Computed values

* Al2Ti2SnSi2O13(2-1-12) (space group P312, no. 149): DFT-r2SCAN surface energy 1.5 J m⁻²
* CdZnIn4Sn2As8 (space group P-4), (102) surface: r²SCAN+rVV10 surface energy 0.7 J m⁻²
* Tl2Sn2S5(10-1) (space group C2/c, no. 15): r²SCAN+rVV10 surface energy 0.4 J m⁻²
* Y2Au6Cd(001) (space group Fmmm, no. 69): DFT-r2SCAN surface energy 0.8 J m⁻²
* Ir3Te4(0001) (space group R-3m, no. 166): r²SCAN+rVV10 surface energy 0.4 J m⁻²
* ZrTi2(11-21) (space group P6/mmm, no. 191): DFT-r2SCAN surface energy 2.0 J m⁻²
* α-Zn3P2(100): DFT-r2SCAN surface energy 0.6 J m⁻²
* Ag2Mg2CdTe4 (space group C2/m), (100) surface: r²SCAN+rVV10 (remark: perhaps lowered by a distortion) surface energy 0.4 J m⁻²